Computed values

pseudomorphic Mo on Pd(111); RPBE (remark: the same calculation in r2SCAN+rVV10 missed its lab check on wetting; the slab's magnetism may be an artefact); per-atom energy of deposited monolayer 1 relative to the unstrained bulk metal (negative if the film wets the substrate) 0.64 eV; energy change per atom on transferring metal from its unstrained bulk to monolayer 2 0.19 eV; energy change per atom on transferring metal from its unstrained bulk to monolayer 3 0.32 eV; change in surface energy on adding the first monolayer, relative to the bulk metal 1.50 J m-2; first-layer binding energy per atom with respect to isolated gas-phase atoms (positive if bound) 5.01 eV; subsurface burial energy of the first monolayer, per atom (negative if burial is favored) -0.91 eV
rhenium film strained to the in-plane lattice constant of bare ZrN(100); PBEsol (remark: the same calculation in r2SCAN+rVV10 missed its lab check on wetting); per-atom energy of deposited monolayer 1 relative to the unstrained bulk metal (negative if the film wets the substrate) 2.85 eV; energy change per atom on transferring metal from its unstrained bulk to monolayer 2 -1.00 eV; energy change per atom on transferring metal from its unstrained bulk to monolayer 3 0.60 eV; change in surface energy on adding the first monolayer, relative to the bulk metal 4.36 J m-2; first-layer binding energy per atom with respect to isolated gas-phase atoms (positive if bound) 5.94 eV
pseudomorphic Ir/Ag(110); RPBE (remark: the same calculation in r2SCAN+rVV10 missed its lab check on wetting); per-atom energy of deposited monolayer 1 relative to the unstrained bulk metal (negative if the film wets the substrate) 2.32 eV; change in surface energy on adding the first monolayer, relative to the bulk metal 2.96 J m-2; first-layer binding energy per atom with respect to isolated gas-phase atoms (positive if bound) 4.21 eV; subsurface burial energy of the first monolayer, per atom (negative if burial is favored) -0.65 eV
pseudomorphic Ni on Rh(100); PBEsol (remark: the same calculation in r2SCAN+rVV10 missed its lab check on wetting); per-atom energy of deposited monolayer 1 relative to the unstrained bulk metal (negative if the film wets the substrate) -0.03 eV; energy change per atom on transferring metal from its unstrained bulk to monolayer 2 0.14 eV; energy change per atom on transferring metal from its unstrained bulk to monolayer 3 0.08 eV; change in surface energy on adding the first monolayer, relative to the bulk metal -0.06 J m-2; first-layer binding energy per atom with respect to isolated gas-phase atoms (positive if bound) 5.48 eV; subsurface burial energy of the first monolayer, per atom (negative if burial is favored) 0.18 eV
pseudomorphic Ta/Ti(0001); r2SCAN+rVV10 (remark: this method missed its lab check on wetting; the slab's magnetism may be an artefact); per-atom energy of deposited monolayer 1 relative to the unstrained bulk metal (negative if the film wets the substrate) 0.50 eV; energy change per atom on transferring metal from its unstrained bulk to monolayer 2 0.07 eV; energy change per atom on transferring metal from its unstrained bulk to monolayer 3 0.11 eV; change in surface energy on adding the first monolayer, relative to the bulk metal 1.08 J m-2; first-layer binding energy per atom with respect to isolated gas-phase atoms (positive if bound) 7.80 eV; subsurface burial energy of the first monolayer, per atom (negative if burial is favored) -0.29 eV
pseudomorphic Rh/Ta(110); RPBE (remark: the same calculation in r2SCAN+rVV10 missed its lab check on wetting); per-atom energy of deposited monolayer 1 relative to the unstrained bulk metal (negative if the film wets the substrate) -0.89 eV; energy change per atom on transferring metal from its unstrained bulk to monolayer 2 0.71 eV; energy change per atom on transferring metal from its unstrained bulk to monolayer 3 0.20 eV; change in surface energy on adding the first monolayer, relative to the bulk metal -1.81 J m-2; first-layer binding energy per atom with respect to isolated gas-phase atoms (positive if bound) 5.88 eV; subsurface burial energy of the first monolayer, per atom (negative if burial is favored) 0.46 eV
pseudomorphic Ag/Rh(111); PBEsol (remark: the same calculation in r2SCAN+rVV10 missed its lab check on wetting); per-atom energy of deposited monolayer 1 relative to the unstrained bulk metal (negative if the film wets the substrate) -0.21 eV; energy change per atom on transferring metal from its unstrained bulk to monolayer 2 0.09 eV; energy change per atom on transferring metal from its unstrained bulk to monolayer 3 0.13 eV; change in surface energy on adding the first monolayer, relative to the bulk metal -0.54 J m-2; first-layer binding energy per atom with respect to isolated gas-phase atoms (positive if bound) 3.30 eV; subsurface burial energy of the first monolayer, per atom (negative if burial is favored) 0.78 eV
pseudomorphic Fe/Rh(110); PBEsol (remark: the same calculation in r2SCAN+rVV10 missed its lab check on wetting); per-atom energy of deposited monolayer 1 relative to the unstrained bulk metal (negative if the film wets the substrate) -0.17 eV; energy change per atom on transferring metal from its unstrained bulk to monolayer 2 0.39 eV; energy change per atom on transferring metal from its unstrained bulk to monolayer 3 0.03 eV; change in surface energy on adding the first monolayer, relative to the bulk metal -0.27 J m-2; first-layer binding energy per atom with respect to isolated gas-phase atoms (positive if bound) 5.83 eV; subsurface burial energy of the first monolayer, per atom (negative if burial is favored) 0.14 eV
pseudomorphic Ni/Ir(110); RPBE (remark: the same calculation in r2SCAN+rVV10 missed its lab check on wetting); per-atom energy of deposited monolayer 1 relative to the unstrained bulk metal (negative if the film wets the substrate) -0.39 eV; energy change per atom on transferring metal from its unstrained bulk to monolayer 2 0.14 eV; change in surface energy on adding the first monolayer, relative to the bulk metal -0.58 J m-2; first-layer binding energy per atom with respect to isolated gas-phase atoms (positive if bound) 4.52 eV; subsurface burial energy of the first monolayer, per atom (negative if burial is favored) 0.59 eV
pseudomorphic Nb on clean Ta-terminated θ-TaN(0001); RPBE (remark: the same calculation in r2SCAN+rVV10 missed its lab check on wetting); per-atom energy of deposited monolayer 1 relative to the unstrained bulk metal (negative if the film wets the substrate) -0.20 eV; energy change per atom on transferring metal from its unstrained bulk to monolayer 2 0.14 eV; energy change per atom on transferring metal from its unstrained bulk to monolayer 3 0.11 eV; change in surface energy on adding the first monolayer, relative to the bulk metal -0.43 J m-2; first-layer binding energy per atom with respect to isolated gas-phase atoms (positive if bound) 6.59 eV
pseudomorphic Fe/V(110); RPBE (remark: the same calculation in r2SCAN+rVV10 missed its lab check on wetting); per-atom energy of deposited monolayer 1 relative to the unstrained bulk metal (negative if the film wets the substrate) -0.16 eV; energy change per atom on transferring metal from its unstrained bulk to monolayer 2 0.01 eV; energy change per atom on transferring metal from its unstrained bulk to monolayer 3 0.06 eV; change in surface energy on adding the first monolayer, relative to the bulk metal -0.39 J m-2; first-layer binding energy per atom with respect to isolated gas-phase atoms (positive if bound) 4.43 eV; subsurface burial energy of the first monolayer, per atom (negative if burial is favored) 0.12 eV
pseudomorphic Nb on Ir(110); PBEsol (remark: the same calculation in r2SCAN+rVV10 missed its lab check on wetting); per-atom energy of deposited monolayer 1 relative to the unstrained bulk metal (negative if the film wets the substrate) -1.10 eV; energy change per atom on transferring metal from its unstrained bulk to monolayer 2 0.31 eV; energy change per atom on transferring metal from its unstrained bulk to monolayer 3 0.16 eV; change in surface energy on adding the first monolayer, relative to the bulk metal -1.71 J m-2; subsurface burial energy of the first monolayer, per atom (negative if burial is favored) -0.39 eV
pseudomorphic Mo/Re(0001); PBEsol (remark: the same calculation in r2SCAN+rVV10 missed its lab check on wetting); per-atom energy of deposited monolayer 1 relative to the unstrained bulk metal (negative if the film wets the substrate) 0.26 eV; energy change per atom on transferring metal from its unstrained bulk to monolayer 2 0.34 eV; energy change per atom on transferring metal from its unstrained bulk to monolayer 3 0.37 eV; change in surface energy on adding the first monolayer, relative to the bulk metal 0.63 J m-2; first-layer binding energy per atom with respect to isolated gas-phase atoms (positive if bound) 6.86 eV; subsurface burial energy of the first monolayer, per atom (negative if burial is favored) 0.29 eV
pseudomorphic Pd/c-TaN(100) with a clean substrate surface; PBEsol (remark: the same calculation in r2SCAN+rVV10 missed its lab check on wetting; depends on the slab's thickness, as the crystal is unstable; includes a change of the substrate itself; a soft, vacancy-free slab, unlike the real crystal; the slab's layers can slide, which moves energies by 0.2 eV); per-atom energy of deposited monolayer 1 relative to the unstrained bulk metal (negative if the film wets the substrate) 0.33 eV; change in surface energy on adding the first monolayer, relative to the bulk metal 0.55 J m-2; first-layer binding energy per atom with respect to isolated gas-phase atoms (positive if bound) 4.11 eV
pseudomorphic Os on TiN(111), with a full layer of O in the places of the next N; rev-vdW-DF2 (remark: the same calculation in r2SCAN+rVV10 missed its lab check on wetting; an idealized termination); per-atom energy of deposited monolayer 1 relative to the unstrained bulk metal (negative if the film wets the substrate) 3.42 eV; energy change per atom on transferring metal from its unstrained bulk to monolayer 2 -0.49 eV; energy change per atom on transferring metal from its unstrained bulk to monolayer 3 0.27 eV; change in surface energy on adding the first monolayer, relative to the bulk metal 7.09 J m-2; first-layer binding energy per atom with respect to isolated gas-phase atoms (positive if bound) 5.29 eV
pseudomorphic Os/Re(0001); PBEsol (remark: the same calculation in r2SCAN+rVV10 missed its lab check on wetting); per-atom energy of deposited monolayer 1 relative to the unstrained bulk metal (negative if the film wets the substrate) -0.14 eV; energy change per atom on transferring metal from its unstrained bulk to monolayer 2 0.24 eV; energy change per atom on transferring metal from its unstrained bulk to monolayer 3 -0.01 eV; change in surface energy on adding the first monolayer, relative to the bulk metal -0.35 J m-2; first-layer binding energy per atom with respect to isolated gas-phase atoms (positive if bound) 9.60 eV; subsurface burial energy of the first monolayer, per atom (negative if burial is favored) 0.09 eV
pseudomorphic W/Au(111); r2SCAN+rVV10 (remark: this method missed its lab check on wetting); per-atom energy of deposited monolayer 1 relative to the unstrained bulk metal (negative if the film wets the substrate) 1.95 eV; energy change per atom on transferring metal from its unstrained bulk to monolayer 2 -0.05 eV; energy change per atom on transferring metal from its unstrained bulk to monolayer 3 0.46 eV; change in surface energy on adding the first monolayer, relative to the bulk metal 4.29 J m-2; first-layer binding energy per atom with respect to isolated gas-phase atoms (positive if bound) 6.40 eV; subsurface burial energy of the first monolayer, per atom (negative if burial is favored) -0.78 eV
pseudomorphic Cu on Pd(110); PBEsol (remark: the same calculation in r2SCAN+rVV10 missed its lab check on wetting); per-atom energy of deposited monolayer 1 relative to the unstrained bulk metal (negative if the film wets the substrate) -0.27 eV; energy change per atom on transferring metal from its unstrained bulk to monolayer 2 0.18 eV; change in surface energy on adding the first monolayer, relative to the bulk metal -0.41 J m-2; first-layer binding energy per atom with respect to isolated gas-phase atoms (positive if bound) 4.35 eV; subsurface burial energy of the first monolayer, per atom (negative if burial is favored) 0.13 eV
pseudomorphic Mo/Au(110); RPBE (remark: the same calculation in r2SCAN+rVV10 missed its lab check on wetting; includes a change of the substrate itself); per-atom energy of deposited monolayer 1 relative to the unstrained bulk metal (negative if the film wets the substrate) 2.27 eV; energy change per atom on transferring metal from its unstrained bulk to monolayer 2 0.01 eV; change in surface energy on adding the first monolayer, relative to the bulk metal 2.92 J m-2; first-layer binding energy per atom with respect to isolated gas-phase atoms (positive if bound) 3.38 eV; subsurface burial energy of the first monolayer, per atom (negative if burial is favored) -0.92 eV
pseudomorphic Ta on Ru(0001); PBEsol (remark: the same calculation in r2SCAN+rVV10 missed its lab check on wetting); per-atom energy of deposited monolayer 1 relative to the unstrained bulk metal (negative if the film wets the substrate) 0.21 eV; energy change per atom on transferring metal from its unstrained bulk to monolayer 2 0.31 eV; energy change per atom on transferring metal from its unstrained bulk to monolayer 3 0.46 eV; change in surface energy on adding the first monolayer, relative to the bulk metal 0.55 J m-2; first-layer binding energy per atom with respect to isolated gas-phase atoms (positive if bound) 8.72 eV; subsurface burial energy of the first monolayer, per atom (negative if burial is favored) -0.09 eV
pseudomorphic Pb/Zr(0001); RPBE (remark: the same calculation in r2SCAN+rVV10 missed its lab check on wetting; the slab's magnetism may be an artefact); per-atom energy of deposited monolayer 1 relative to the unstrained bulk metal (negative if the film wets the substrate) -0.72 eV; energy change per atom on transferring metal from its unstrained bulk to monolayer 2 0.28 eV; change in surface energy on adding the first monolayer, relative to the bulk metal -1.25 J m-2; first-layer binding energy per atom with respect to isolated gas-phase atoms (positive if bound) 3.22 eV; subsurface burial energy of the first monolayer, per atom (negative if burial is favored) 0.77 eV
pseudomorphic Ni on Al(111); RPBE (remark: the same calculation in r2SCAN+rVV10 missed its lab check on wetting); per-atom energy of deposited monolayer 1 relative to the unstrained bulk metal (negative if the film wets the substrate) 0.00 eV; energy change per atom on transferring metal from its unstrained bulk to monolayer 2 0.48 eV; energy change per atom on transferring metal from its unstrained bulk to monolayer 3 0.25 eV; change in surface energy on adding the first monolayer, relative to the bulk metal 0.00 J m-2; first-layer binding energy per atom with respect to isolated gas-phase atoms (positive if bound) 4.13 eV; subsurface burial energy of the first monolayer, per atom (negative if burial is favored) -0.72 eV
pseudomorphic Re/Au(111); RPBE (remark: the same calculation in r2SCAN+rVV10 missed its lab check on wetting); per-atom energy of deposited monolayer 1 relative to the unstrained bulk metal (negative if the film wets the substrate) 2.22 eV; energy change per atom on transferring metal from its unstrained bulk to monolayer 2 -0.75 eV; energy change per atom on transferring metal from its unstrained bulk to monolayer 3 0.55 eV; change in surface energy on adding the first monolayer, relative to the bulk metal 4.65 J m-2; first-layer binding energy per atom with respect to isolated gas-phase atoms (positive if bound) 4.83 eV; subsurface burial energy of the first monolayer, per atom (negative if burial is favored) -0.73 eV
pseudomorphic Fe on Pd(110); rev-vdW-DF2 (remark: the same calculation in r2SCAN+rVV10 missed its lab check on wetting); per-atom energy of deposited monolayer 1 relative to the unstrained bulk metal (negative if the film wets the substrate) -0.02 eV; energy change per atom on transferring metal from its unstrained bulk to monolayer 2 0.65 eV; energy change per atom on transferring metal from its unstrained bulk to monolayer 3 -0.05 eV; change in surface energy on adding the first monolayer, relative to the bulk metal -0.02 J m-2; first-layer binding energy per atom with respect to isolated gas-phase atoms (positive if bound) 5.05 eV; subsurface burial energy of the first monolayer, per atom (negative if burial is favored) -0.23 eV
pseudomorphic Os/Mg(0001); rev-vdW-DF2 (remark: the same calculation in r2SCAN+rVV10 missed its lab check on wetting); per-atom energy of deposited monolayer 1 relative to the unstrained bulk metal (negative if the film wets the substrate) 2.86 eV; energy change per atom on transferring metal from its unstrained bulk to monolayer 2 0.74 eV; energy change per atom on transferring metal from its unstrained bulk to monolayer 3 0.76 eV; change in surface energy on adding the first monolayer, relative to the bulk metal 5.20 J m-2; first-layer binding energy per atom with respect to isolated gas-phase atoms (positive if bound) 5.85 eV; subsurface burial energy of the first monolayer, per atom (negative if burial is favored) -1.47 eV
pseudomorphic V/Rh(110); rev-vdW-DF2 (remark: the same calculation in r2SCAN+rVV10 missed its lab check on wetting); per-atom energy of deposited monolayer 1 relative to the unstrained bulk metal (negative if the film wets the substrate) -0.69 eV; energy change per atom on transferring metal from its unstrained bulk to monolayer 2 0.41 eV; energy change per atom on transferring metal from its unstrained bulk to monolayer 3 -0.26 eV; change in surface energy on adding the first monolayer, relative to the bulk metal -1.07 J m-2; subsurface burial energy of the first monolayer, per atom (negative if burial is favored) -0.45 eV
pseudomorphic Cu on clean Ta-terminated θ-TaN(0001); PBEsol (remark: the same calculation in r2SCAN+rVV10 missed its lab check on wetting); per-atom energy of deposited monolayer 1 relative to the unstrained bulk metal (negative if the film wets the substrate) -0.31 eV; energy change per atom on transferring metal from its unstrained bulk to monolayer 2 0.14 eV; energy change per atom on transferring metal from its unstrained bulk to monolayer 3 0.35 eV; change in surface energy on adding the first monolayer, relative to the bulk metal -0.67 J m-2; first-layer binding energy per atom with respect to isolated gas-phase atoms (positive if bound) 4.39 eV
pseudomorphic Pb/ML-WS2, where ML denotes a single layer of WS2; PBEsol (remark: the same calculation in r2SCAN+rVV10 missed its lab check on wetting); per-atom energy of deposited monolayer 1 relative to the unstrained bulk metal (negative if the film wets the substrate) 0.57 eV; energy change per atom on transferring metal from its unstrained bulk to monolayer 2 0.14 eV; energy change per atom on transferring metal from its unstrained bulk to monolayer 3 0.19 eV; change in surface energy on adding the first monolayer, relative to the bulk metal 1.07 J m-2
pseudomorphic Mg on Mo(100); RPBE (remark: the same calculation in r2SCAN+rVV10 missed its lab check on wetting); per-atom energy of deposited monolayer 1 relative to the unstrained bulk metal (negative if the film wets the substrate) -1.03 eV; energy change per atom on transferring metal from its unstrained bulk to monolayer 2 0.04 eV; energy change per atom on transferring metal from its unstrained bulk to monolayer 3 0.05 eV; change in surface energy on adding the first monolayer, relative to the bulk metal -1.64 J m-2; first-layer binding energy per atom with respect to isolated gas-phase atoms (positive if bound) 2.36 eV; subsurface burial energy of the first monolayer, per atom (negative if burial is favored) 2.75 eV
pseudomorphic Pd on Rh(111); RPBE (remark: the same calculation in r2SCAN+rVV10 missed its lab check on wetting; this method wrongly makes the bulk metal magnetic); per-atom energy of deposited monolayer 1 relative to the unstrained bulk metal (negative if the film wets the substrate) -0.24 eV; energy change per atom on transferring metal from its unstrained bulk to monolayer 2 0.02 eV; energy change per atom on transferring metal from its unstrained bulk to monolayer 3 0.04 eV; change in surface energy on adding the first monolayer, relative to the bulk metal -0.60 J m-2
pseudomorphic Os on Ag(100); r2SCAN+rVV10 (remark: this method missed its lab check on wetting); per-atom energy of deposited monolayer 1 relative to the unstrained bulk metal (negative if the film wets the substrate) 3.05 eV; energy change per atom on transferring metal from its unstrained bulk to monolayer 2 -0.63 eV; energy change per atom on transferring metal from its unstrained bulk to monolayer 3 1.06 eV; change in surface energy on adding the first monolayer, relative to the bulk metal 5.88 J m-2; first-layer binding energy per atom with respect to isolated gas-phase atoms (positive if bound) 5.51 eV; subsurface burial energy of the first monolayer, per atom (negative if burial is favored) -0.71 eV
pseudomorphic Ta on bare θ-TaN(0001), ending in Ta; PBEsol (remark: the same calculation in r2SCAN+rVV10 missed its lab check on wetting); per-atom energy of deposited monolayer 1 relative to the unstrained bulk metal (negative if the film wets the substrate) -0.16 eV; energy change per atom on transferring metal from its unstrained bulk to monolayer 2 0.09 eV; energy change per atom on transferring metal from its unstrained bulk to monolayer 3 0.11 eV; change in surface energy on adding the first monolayer, relative to the bulk metal -0.34 J m-2; first-layer binding energy per atom with respect to isolated gas-phase atoms (positive if bound) 9.09 eV